Simulation summary

Ba2RuRhGe2 (space group P-4m2)
functional: r2SCAN+rVV10
formation energy from the elements: -0.6 eV/atom

zircon-type VYO4
functional: DFT (r2SCAN)
formation energy from the elements: -3.3 eV/atom

rhombohedral Fe2TmO4 (space group R-3m, #166)
functional: DFT (r2SCAN)
formation energy from the elements: -2.4 eV/atom

In0.75Ga0.25Se (space group P-6m2), random alloy
functional: r2SCAN+rVV10
formation energy from the elements: -0.7 eV/atom

rhombohedral Ga2CdI6 (space group R3, #146)
functional: r2SCAN+rVV10
formation energy from the elements: -0.6 eV/atom

ZnCrFeO4 (space group Fd-3m, #227), disordered solid solution
functional: r2SCAN+U
formation energy from the elements: -2.0 eV/atom

triclinic Ag2F5 (space group P-1, #2)
functional: DFT (r2SCAN)
formation energy from the elements: -1.3 eV/atom

rhombohedral Zr8C5N3 (space group R-3m, #166)
functional: DFT (r2SCAN)
formation energy from the elements: -1.4 eV/atom